{"formula": "amorphous SiO2 with 4.1 OH per nm²", "case": "isopropanol adsorbed, 1.45 nm² cell", "xc": "r2SCAN+rVV10", "remark": "not checked against measurements; one patch of a glass that a learned potential made; the slab has a lower form", "molecular adsorption energy (negative if bound) [eV]": -1.09}